{"compound": "Sc2Se2Te", "space_group": "R-3m", "method": "LDA", "hole mass (harmonic mean over directions) [m_e]": 0.233, "shear modulus (Hill average) [GPa]": 19.61, "Young's modulus (Hill average) [GPa]": 49.77, "elastic constant C11 [GPa]": 97.63, "elastic constant C12 [GPa]": 25.91}
{"compound": "HfTi3Zr4N2", "space_group": "Fmmm", "method": "MACE-MPA-0 (machine-learned potential)", "lowest optical phonon at the zone centre (negative if imaginary) [cm⁻¹]": -38.09}
{"compound": "Hf2AlO", "space_group": "P63/mmc", "method": "WC", "density of states within about 0.2 eV of the Fermi level [states/eV per atom]": 0.527}
{"compound": "CaCuAl", "space_group": "P-6m2", "method": "SCAN", "density of states within about 0.2 eV of the Fermi level [states/eV per atom]": 0.589, "mean Fermi velocity [10⁵ m/s]": 6.643}
{"compound": "Al4P2AsSb", "space_group": "Amm2", "system": "biaxial ε_∥ = +0.75%, (001) plane", "method": "rSCAN", "energy relative to the unstrained cell [meV/atom]": 0.935, "mean in-plane stress, positive in tension [GPa]": 0.881}
{"compound": "MgTl2S4", "space_group": "R-3m", "method": "BEEF-vdW", "hole mass (harmonic mean over directions) [m_e]": 1.763}
{"compound": "Fe2CoNi5", "space_group": "P2/m", "method": "mBEEF", "net magnetic moment [μB per atom]": 1.4}
{"compound": "NbO", "space_group": "Pm-3m", "method": "N12", "lowest optical phonon at the zone centre (negative if imaginary) [cm⁻¹]": 186.2}
{"compound": "GaAlBi2", "space_group": "I-42d", "method": "optB88-vdW", "formation energy [eV per atom]": 0.0}
{"compound": "strontium scandate", "space_group": "Ama2", "system": "biaxial ε_∥ = -0.5%, (010) plane", "method": "r2SCAN", "longest distance from Sr to its first shell of neighbours [Å]": 2.727, "strain normal to the (010) plane [%]": 0.483}
{"compound": "NaSnH", "space_group": "P2_1/m", "method": "rSCAN", "remark": "doubtful: it includes the strain energy of another functional's geometry", "formation energy [eV per atom]": -0.2}
{"compound": "Ra2LaBiO6", "space_group": "C2/m", "method": "PBEsol", "static dielectric constant": 26}
{"compound": "B4As3P", "space_group": "Cm", "method": "r2SCAN", "highest zone-centre vibration of the computed cell [cm⁻¹]": 745.1, "energy of mixing from BP and BAs in the P63mc structure [meV/atom]": 12.52}
{"compound": "Al2BAs3", "space_group": "P3m1", "system": "uniaxial [0001] strain of -0.5%", "method": "PBEsol", "remark": "without LO-TO splitting", "highest zone-center phonon frequency [cm⁻¹]": 632}
{"compound": "AgBi3O6", "space_group": "P2/m", "method": "PBEsol+D3(BJ)", "formation energy [eV per atom]": -1.1}
{"compound": "BeSiP2", "space_group": "Pna2_1", "method": "PBEsol", "remark": "doubtful", "static dielectric constant": 11}
{"compound": "CuAu-type copper indium sulfide", "method": "PET-MAD-S 1.6+D3(BJ) (machine-learned potential)", "shear modulus (Hill average) [GPa]": 22.94, "Young's modulus (Hill average) [GPa]": 62.40, "elastic constant C11 [GPa]": 120.8, "elastic constant C12 [GPa]": 41.17, "elastic constant C13 [GPa]": 64.44, "elastic constant C33 [GPa]": 88.71}
{"compound": "PdTl2F6", "space_group": "Fm-3m", "system": "uniaxial [110] strain of -1.5%", "method": "HSE03", "theoretical smallest direct gap [eV]": 2.696}
{"compound": "SnSi6C", "space_group": "P3m1", "system": "P = 5 GPa", "method": "r2SCAN", "density of states within about 0.2 eV of the Fermi level [states/eV per atom]": 0.158}
{"compound": "copper aluminum disulfide", "space_group": "P3m1", "method": "r2SCAN", "lowest optical phonon at the zone centre (negative if imaginary) [cm⁻¹]": 90.85}
{"compound": "Ti3MoGe2", "space_group": "P4/mmm", "method": "PBEsol", "formation energy [eV per atom]": -0.5}
{"compound": "Au2Ga2Se3Te", "space_group": "R3m", "method": "HSE06+D3(BJ)", "theoretical band gap [eV]": 0.0}
{"compound": "Tl2ZrCl4Br2", "space_group": "C2/m", "method": "rSCAN", "hole mass (harmonic mean over directions) [m_e]": 1.561}
{"compound": "Y2AgP2O", "space_group": "C2/m", "method": "HSE03", "theoretical band gap [eV]": 0.2}
{"compound": "MgAgO2", "space_group": "Cmmm", "method": "SG4", "density of states within about 0.2 eV of the Fermi level [states/eV per atom]": 0.252}
{"compound": "Na2Li2SnO4", "space_group": "C2/m", "method": "LDA", "mean electron effective mass [electron masses]": 0.38}
{"compound": "NbFe2In", "space_group": "Fm-3m", "system": "biaxial ε_∥ = +1%, (110) plane", "method": "r2SCAN", "lowest optical phonon at the zone centre (negative if imaginary) [cm⁻¹]": 186.5}
{"compound": "Zr4Rh4BiSb3", "space_group": "P-43m", "method": "B1WC", "remark": "doubtful: it includes the strain energy of another functional's geometry", "energy of mixing from ZrRhSb and ZrRhBi in the F-43m structure [meV/atom]": 1.659}
{"compound": "Mg2NbIn", "space_group": "P4/mmm", "method": "PBEsol", "remark": "without LO-TO splitting", "highest zone-center phonon frequency [cm⁻¹]": 301}
{"compound": "V2In", "space_group": "I4/mmm", "system": "biaxial ε_∥ = -1%, (001) plane", "method": "PET-MAD-S 1.6 (machine-learned potential)", "remark": "without LO-TO splitting", "highest zone-center phonon frequency [cm⁻¹]": 335}
{"compound": "CsYS2", "space_group": "R-3m", "method": "PBE0-1/3", "theoretical band gap [eV]": 4.4}
{"compound": "Hf2Al", "space_group": "P6_3/mmc", "method": "SevenNet-l3i5 (machine-learned potential)", "shear modulus (Hill average) [GPa]": 34.47, "Young's modulus (Hill average) [GPa]": 93.30, "elastic constant C11 [GPa]": 165.1, "elastic constant C12 [GPa]": 101.6, "elastic constant C13 [GPa]": 57.80, "elastic constant C33 [GPa]": 190.0}